DFT results

1. amorphous In-Ga-O with In:Ga = 1:2, Ga atom (bonded to 4 O; 3.88 Å from the defect) at an O vacancy (charge 0; the missing O was bonded to 1 In and 2 Ga; nearest metals Ga at 1.2 Å, In at 2.2 Å, Ga at 2.6 Å, Ga at 2.8 Å and Ga at 3.5 Å): HSE06 on r2SCAN geometries (remark: such values missed their lab check; a learned potential made the glass) quadrupole coupling C_Q of ⁷¹Ga 20.7 MHz
2. a 5-atom Fe cluster on Ti(0001), lowest form found, unreacted with the surface: RPBE (remark: the same calculation in r2SCAN+rVV10 missed its lab check; a larger cell may hold a lower, longer shape; the slab's magnetism may be an artefact; its magnetic state differs between methods) binding energy per atom against isolated adatoms (positive if bound) 0.20 eV, energy to detach one atom as an isolated adatom 0.36 eV, energy per atom relative to the bulk metal 0.22 eV, binding energy per atom against free atoms (positive if bound) 4.05 eV
3. BN in the cubic F-43m structure with 6.25% of the B atoms replaced by Ge (5.3×10²¹ cm⁻³), without spin-orbit coupling, periodic arrangement of neutral dopant atoms, undoped bulk r2SCAN cell dimensions: TASK on r2SCAN geometries (remark: the same calculation in HSE06 missed its lab check) optical effective mass (undoped host with as many electrons in rigid bands) 0.456 m_e, unscreened plasma energy (undoped host with as many electrons in rigid bands) 4.01 eV
4. Si, Au-Sn pair (Au_Si–Sn_Si), charge 0, spin 1/2, about Cs symmetry, nucleus: Si with 3 Si at 2.32 to 2.37 Å and 1 Au at 2.40 Å, with the most spin, mean of 2 alike: PBEsol on HSE06 geometries net spin on the atom (in its Voronoi cell) 0.146 electrons
5. theta-Al₂O₃, F-F pair (F_O–F_O), charge +1, spin 1/2, on the O site with 3 Al at a mean 1.83 Å and the O site with 3 Al at a mean 1.79 Å, about C1 symmetry, nucleus: F with 3 Al at 1.84 to 1.98 Å, part of the defect, 1.9 Å from the atom with the most spin: DD-PBE0 on HSE06 geometries (remark: this charge is never the stable one) isotropic ¹⁹F hyperfine coupling a 1631 MHz, axial ¹⁹F hyperfine coupling b (A∥ = a + 2b) 123 MHz, net spin on the atom (in its Voronoi cell) 0.109 electrons
6. rutile GeO2 in P42/mnm, W on Ge's site, charge +1, spin 1/2, about D2h symmetry, nucleus: W with 6 O at 1.92 to 1.94 Å, part of the defect and with the most spin: DFT-HSE06 (remark: transition-metal guests' couplings missed their lab check; the orbital term is left out, and may be large; the isotropic part lacks core polarization; in a test radical the isotropic part was over 25% off the all-electron value) axial ¹⁸³W hyperfine coupling b (A∥ = a + 2b) -33.7 MHz
7. amorphous In-Ga-O with In:Ga = 2:1, O atom (bonded to 2 In and 1 Ga; 2.98 Å from the defect) at an O vacancy holding two H (charge 0; as two H on metals; the missing O was bonded to 4 In; nearest metals In at 2.2 Å, In at 2.2 Å, In at 2.3 Å, In at 2.4 Å and Ga at 3.7 Å): DFT-r2SCAN (remark: not checked against measurements; a learned potential made the glass; with the core hole its sign may differ) initial-state O 1s binding-energy shift (relative to its element's mean in the defect-free film) -0.15 eV, initial-state O 1s binding-energy shift (relative to the same atom without the defect) 0.06 eV
8. GaN(101̄0) with OH singly capping each uppermost Ga and H singly capping each uppermost N, 6.1 OH per nm² of which are substituted by Cl, 0.99 nm² surface cell: HSE06//r2SCAN+rVV10 highest occupied level of the slab's upper half (relative to vacuum) -7.68 eV, lowest unoccupied level of the slab's upper half (relative to vacuum) -4.48 eV
9. amorphous In-Ga-Zn oxide (In:Ga:Zn = 3:2:1), In atom (with a share of the trapped electrons; neighbours O at 2.08, 2.13, 2.16 and 2.19 Å; nearest metal In at 2.90 Å; 4.51 Å from the defect) at interstitial H (charge -1; as a hydroxyl; nearest metals Ga at 2.4 Å, In at 2.5 Å, In at 2.8 Å, In at 3.0 Å and In at 3.6 Å): DFT-r2SCAN (remark: such values missed their lab check, which had only other elements; a learned potential made the glass; it may ionize in a larger cell; metals trap two of the electrons, and in HSE06 such forms are almost never as stable as charge +1) quadrupole coupling C_Q of ¹¹⁵In 121 MHz, field-gradient asymmetry η 0.46
10. 1L WS₂ covered by amorphous HfO₂, O atom (bonded to 3 Hf at 1.99 to 2.12 Å; 3.9 Å from the defect's centre; 3.3 Å into the amorphous HfO2 from the interface) at an O vacancy (charge +2; 2.1 Å into the amorphous HfO2 from the interface) in a stack: PBEsol ΔSCF on HSE06+D3(BJ) geometries (remark: atoms' shifts narrowly missed their lab check; one small model of the interface; includes a wider rearrangement of the stack) core-level O 1s binding-energy shift (relative to the mean line inside the amorphous HfO2 without the defect) 0.78 eV, initial-state part of the O 1s shift (relative to the mean line inside the amorphous HfO2 without the defect) 0.71 eV, final-state (screening) part of the O 1s shift (relative to the mean line inside the amorphous HfO2 without the defect) 0.07 eV
11. SiH₂CH₃ on Si-terminated CoSi₂(111) with 5.4 Co atoms per nm² preadsorbed, surface cell area 1.12 nm²: optB88-vdW//rev-vdW-DF2 (remark: the same calculation in rev-vdW-DF2 missed its lab check on clean surfaces) formation energy (against CH4(g), SiH4(g) and H2(g)) -1.79 eV, change in adsorption energy from the clean surface (positive if weaker) -1.21 eV
12. pseudomorphic Al0.25Ga0.75N on GaN(0001), N atom (bonded to 1 Al at 1.89 Å and 3 Ga at 1.95 to 1.96 Å; 3.3 Å from the defect's centre; 4.1 Å into the Al0.25Ga0.75N from the interface at the N face (000-1) of GaN) at an N vacancy (charge 0; spin moment 1 μB; 4.1 Å into the Al0.25Ga0.75N from the interface at the N face (000-1) of GaN) in a stack: PBEsol ΔSCF on HSE06 geometries (remark: atoms' shifts narrowly missed their lab check; one small model of the interface; the alloy is an ordered stand-in; the mean of any spin-split line; includes this model's interface dipole) core-level N 1s binding-energy shift (relative to the mean line inside the GaN without the defect) -0.24 eV
13. solid Fe(C18H26Si) (C18H26Si has SMILES CC1(C)C=C[C-]([Si](C)(C)[C-]2C=CC(C)(C)C=C2)C=C1), 4 formula units per primitive cell of the P21/c molecular crystal: rev-vdW-DF2 density 1.311 g/cm³, lattice constant along the unique axis 8.227 Å
14. reaction Ir(EtCp)(cod)* → Ir(EtCp)* + cod* on Ir(111) precovered with 0.6 (EtCp) per nm², 1.61 nm² cell, cod: 1,5-cyclooctadiene: rev-vdW-DF2 (remark: a lower path, on which other bonds change too, may exist; DFT didn't follow the whole path) Ir-C distance in the transition state (breaking bond) 2.09 Å, magnitude of the transition state's imaginary frequency (rigid slab) 131 cm-1, net Bader charge on the adsorbate in the transition state 0.22 e, zero-point correction to the forward barrier -0.10 eV
15. amorphous indium gallium zinc oxide with an atomic ratio of In:Ga:Zn = 1:1:4, O atom (neighbours Zn at 1.93 Å (which has 4 O), Zn at 1.98 Å (5 O), Zn at 1.99 Å (4 O), Zn at 2.10 Å (5 O)), defect-free quenched configuration #5, spectral broadening 1 eV, measured ZnO peak used as the energy calibration standard: r2SCAN with a full core hole (remark: not checked against measurements; a learned potential made the glass) peak cross-section of the O K-edge absorption (1st of 2 peaks) 1.23 Mb, peak cross-section of the O K-edge absorption (2nd of 2 peaks) 0.85 Mb
16. F-doped silicon oxide (SiOF) with 7 at.% F (amorphous Si₃₆F₈O₆₈ model), reaction Si-F + H2S → Si-SH + HF of one molecule with one Si-F bond, for one representative 1.58 Å bond, attacked Si with Si–F 1.58 Å and Si–O 1.60, 1.60 and 1.62 Å, leaving F bonded to 1 Si: transition-state theory on r2SCAN+rVV10 (remark: not checked against measurements; the glass is a bond-switching model; no tunnelling or back reaction) log10 of the prefactor in s⁻¹ (including the zero-point term, 25 °C) 12.4, log10 of the rate constant in s⁻¹ (once the molecule is beside the bond, 400 °C) -4.7, log10 of the rate per bond in s⁻¹ (in equilibrium with the gas at 1 bar, 400 °C) -7.8, log10 of the prefactor in s⁻¹ (including the zero-point term, 400 °C) 11.7, log10 of the rate constant in s⁻¹ (once the molecule is beside the bond, 900 °C) 2.0, log10 of the rate per bond in s⁻¹ (in equilibrium with the gas at 1 bar, 900 °C) -2.1
17. aqueous-phase scission of the silicon–oxygen bond in SiF₃-OSiH₃ (a molecular model for SiO₂) by the F⁻ ion, no extra explicit waters, [etchant] = 1 mol/L, by an associative mechanism: ωB97M-V/SMD//B3LYP-D4 (remark: this method missed its lab check; the change with temperature is unreliable; rough, as its top isn't a saddle; with so few waters the barrier may be far off) Gibbs energy barrier at 80 °C (largest rise from the reactants or any minimum reached first) 147.2 kJ/mol, log10 of the Eyring rate per bond in s⁻¹ (80 °C, 1 mol/L of etchant) -8.9
18. Al2 Ti1 in Cmmm, C-vacancy pair (Cᵢ–V_Ti), with lattice parameters ordered a < b: PBEsol + defect scattering theory (remark: not checked against measurements) residual resistivity in the dilute limit (averaged over directions) 49.2 μΩ cm per at.%
19. the gas-phase abstraction Sb(N(CH3)2)3 + NH2 → Sb(CH3NCH2)(N(CH3)2)2 + NH3: ωB97M-V//ωB97X-D3(BJ) (remark: this method missed its lab check on activation energies) activation enthalpy at 298 K (from separated reactants, doublet path) 12.2 kJ/mol
20. Pca2_1 Hf₀.₅Zr₀.₅O₂ (101) slab in vacuum (8 cation layers), polar along c, Hf and Zr ordered in alternate layers, after adsorption of 1 HF on each face of the 37 Å² cell: HSE06 on r2SCAN+rVV10 geometries (remark: not checked against measurements) energy of the crystal that it was cut from relative to the bulk monoclinic (P21/c) phase 66.5 meV per cation
21. reaction PF* → F* + P* on Ni/Si-terminated NiSi(010) (axes b < a < c): r2SCAN+rVV10//rev-vdW-DF2 (remark: not checked against measurements) reaction energy (each species adsorbed separately) -1.51 eV
22. abstraction SiH(CH₃)₃(g) + Cl(g) → SiH(CH₂)(CH₃)₂(g) + HCl(g): transition-state theory with Eckart tunneling on ωB97M-V//ωB97X-D3(BJ) log10 of the reaction probability per collision (100 °C, high-pressure limit) -1.0, log10 of the reaction probability per collision (200 °C, high-pressure limit) -1.2, log10 of the reaction probability per collision (300 °C, high-pressure limit) -1.4, log10 of the reaction probability per collision (400 °C, high-pressure limit) -1.5
23. reconstructed bare β-Si₃N₄(0001), one impact of a neutral 25 eV Ne atom, normal incidence, aimed 0.1 Å from the highest Si atom, along a line passing 0.10 Å from Si 0.6 Å below the top and 1.66 Å from N at the top, slab at 0 K: r2SCAN molecular dynamics (remark: not checked against measurements; one trajectory, not a mean) kinetic energy of the reflected Ne 4.89 eV, share of its energy that the reflected Ne keeps 19.5 %, exit angle of the reflected Ne (from the normal) 23 degrees, scattering angle of the reflected Ne (from its incident direction) 157 degrees
24. ferroelectric orthorhombic HfO₂, Ti-Zr pair (Ti_Hf–Zr_Hf), charge +1, spin 1/2, about C1 symmetry, nucleus: Ti with 7 O at 1.88 to 2.27 Å, part of the defect, 2.15 Å from the atom with the most spin: DD-PBE0 on HSE06 geometries (remark: not checked against measurements; a lower, rearranged state exists; the electron may be partly the host's own) quadrupole coupling eQVzz/h of ⁴⁷Ti 30.7 MHz